Computed values

initially bare amorphous InGaZnO4, after replacing 0.9 O per nm² by 2 Cl each, removal of one surface atom as ZnCl2(g), 1.16 nm² cell
functional: r²SCAN+rVV10
remark: not checked against measurements; an upper bound; one patch of a glass that a learned potential made
removal energy (at the easiest site found, with any ligands taken from the surface): 4.43 eV

initially bare Si0.5Ge0.5(100), with buckled dimers (p(2×2)), after adsorbing 13.1 Br per nm², removal of one surface atom as SiBr3(g), 1.23 nm² cell
functional: RPBE//r²SCAN+rVV10
remark: not checked against measurements; a rebuilt layer, which a real surface needn't reach; an upper bound; one random arrangement of the alloy
removal energy (at the easiest site found, with any ligands taken from the surface): 1.19 eV

AlN(10-10), with one F on each top Al and one H on each top N, after replacing 6.5 N per nm² by 3 F each, removal of one surface atom as AlF3(g), 0.93 nm^2 surface supercell
functional: HSE06//r²SCAN+rVV10
remark: not checked against measurements; a rebuilt layer, which a real surface needn't reach; an upper bound
removal energy (at the easiest site found, with any ligands taken from the surface): 2.91 eV

bare Pt(111) following iodine adsorption, 7.5 × 10¹⁴ cm⁻² I added, removal of one surface atom as PtI2(g), 0.80 nm^2 surface supercell
functional: rev-vdW-DF2//r²SCAN+rVV10
remark: not checked against measurements; a rebuilt layer, which a real surface needn't reach; an upper bound
removal energy (at the easiest site found, with any ligands taken from the surface): 3.25 eV

F-covered InP(110) at a coverage of 12.2 F atoms/nm², starting from the clean surface, removal of one surface atom as In(g), 1.47 nm^2 surface supercell
functional: rev-vdW-DF2//r²SCAN+rVV10
remark: not checked against measurements; a rebuilt layer, which a real surface needn't reach; an upper bound
removal energy (at the easiest site found, with any ligands taken from the surface): 4.30 eV

bare Al(100) following fluorine adsorption, 6.3 × 10¹⁴ cm⁻² F added, removal of one surface atom as AlF(g), 1.27 nm^2 surface supercell
functional: r²SCAN+rVV10
remark: not checked against measurements; a rebuilt layer, which a real surface needn't reach; an upper bound
removal energy (at the easiest site found, with any ligands taken from the surface): 3.14 eV

half-monolayer (2×1)-O structure on Mo(110), with O in threefold-coordinated hollows, after adsorbing F at an areal density of 7.2 × 10¹⁴ cm⁻², removal of one surface atom as MoOF4(g), 1.12 nm^2 surface supercell
functional: rev-vdW-DF2//r²SCAN+rVV10
remark: not checked against measurements; a rebuilt layer, which a real surface needn't reach; an upper bound
removal energy (at the easiest site found, with any ligands taken from the surface): 5.13 eV

Si(100)-(2×1), with one H on each dimer atom, after replacing 1.7 H per nm² by F, removal of one surface atom as SiF2(g), 1.18 nm² cell
functional: r²SCAN+rVV10
remark: not checked against measurements; an upper bound
removal energy (at the easiest site found, with any ligands taken from the surface): 5.44 eV

bare Cu(110) following chlorine adsorption, 11.2 × 10¹⁴ cm⁻² Cl added, removal of one surface atom as Cu(g), 0.72 nm^2 surface supercell
functional: rev-vdW-DF2//r²SCAN+rVV10
remark: not checked against measurements; a rebuilt layer, which a real surface needn't reach; an upper bound
removal energy (at the easiest site found, with any ligands taken from the surface): 3.84 eV

N-covered Ge(100) at 9.4 N atoms/nm², starting from the clean p(2×2) buckled-dimer surface, removal of one surface atom as Ge(g), 1.28 nm^2 surface supercell
functional: r²SCAN+rVV10
remark: not checked against measurements; a rebuilt layer, which a real surface needn't reach; an upper bound
removal energy (at the easiest site found, with any ligands taken from the surface): 5.82 eV

bare Ru(0001) following bromine adsorption, 7.9 × 10¹⁴ cm⁻² Br added, removal of one surface atom as RuBr(g), 0.76 nm^2 surface supercell
functional: r²SCAN+rVV10
remark: not checked against measurements; an upper bound
removal energy (at the easiest site found, with any ligands taken from the surface): 6.90 eV

amorphous Al2O3 with 14.4 HCl nm⁻² adsorbed on the clean surface, removal of one surface atom as H2O(g), 1.11 nm^2 surface supercell
functional: RPBE//r²SCAN+rVV10
remark: not checked against measurements; a rebuilt layer, which a real surface needn't reach; an upper bound; one patch of a glass that a learned potential made
removal energy (at the easiest site found, with any ligands taken from the surface): 0.75 eV

hydroxyl-terminated MgO(111) slab (13.1 bridging OH/nm²) that has adsorbed 4.4 HF/nm², removal of one surface atom as H2O(g), 0.92 nm^2 surface supercell
functional: r²SCAN+rVV10
remark: not checked against measurements; a rebuilt layer, which a real surface needn't reach; an upper bound
removal energy (at the easiest site found, with any ligands taken from the surface): 0.87 eV

initially bare TiN(100), after adsorbing 11.2 F per nm², removal of one surface atom as TiF(g), 0.71 nm² cell
functional: rev-vdW-DF2//r²SCAN+rVV10
remark: not checked against measurements; an upper bound; the slab may be too thin
removal energy (at the easiest site found, with any ligands taken from the surface): 7.75 eV

monolayer MoS2, after replacing 5.7 S per nm² by 2 O each, removal of one surface atom as MoO3(g), 1.40 nm² cell
functional: HSE06//r²SCAN+rVV10
remark: not checked against measurements; a rebuilt layer, which a real surface needn't reach; an upper bound
removal energy (at the easiest site found, with any ligands taken from the surface): 6.38 eV

hydroxylated monoclinic HfO2 (001) surface with 7.6 bridging OH/nm², after uptake of 5.7 HF/nm², removal of one surface atom as H2O(g), 1.05 nm^2 surface supercell
functional: rev-vdW-DF2//r²SCAN+rVV10
remark: not checked against measurements; a rebuilt layer, which a real surface needn't reach; an upper bound
removal energy (at the easiest site found, with any ligands taken from the surface): 0.91 eV